Cr2OSI2 in Pmm2, No. 25, at 3 GPa by r²SCAN => highest spin magnetic moment among all atomic sites 3.084 μB
Na2SrCdSb2 in Pmc2_1, No. 26 by r²SCAN => vt (polycrystal) 1.873 km s⁻¹, elastic-constant Debye temperature TD 201.0 K